Simulation summary

Q: What does HSE06 give for Ca<sub>2</sub>YGaTe<sub>5</sub> (Cmc2<sub>1</sub>, orthorhombic)?
A: The theoretical lowest direct bandgap is 1.39 eV, the theoretical SOC-corrected band gap is 1.13 eV and the theoretical lowest direct energy gap with spin–orbit effects is 1.13 eV.